{"compound": "YSc2F9", "space_group": "P-3m1", "method": "r2SCAN+D3(BJ)-ATM", "remark": "doubtful: it includes the strain energy of another functional's geometry", "energy of mixing ΔE_mix (reference states: ScF3 and YF3, both in space group Pm-3m) [meV/atom]": 0.099}